Task: estimate the HSEsol result for fergusonite LaNbO$_4$.
Answer: high-frequency dielectric constant 4.28

Q: What does r2SCAN with independent particles and HSE06's gap give for scheelite-type BaMoO$_4$ (on the r2SCAN structure)?
A: The high-frequency dielectric constant is 3.76.